Simulation summary

r2SCAN on r2SCAN+rVV10 geometries predicts that a surface Mo atom (bonded to 2 O and 10 Mo, and to O and N of the adsorbate; 0.9 Å below the adsorbate-free surface's top heavy atom) beside intact adsorbed N2O on Mo(110), with half a layer of O in threefold hollows (2×1) (coverage 0.89 per nm²) (remark: at best metastable, as a reacted form is lower) has an atoms-in-molecules (AIM) charge on Mo in the ground state of 0.93 e and a net Bader charge of the core-ionized molybdenum atom, core-hole charge included of 0.47 e.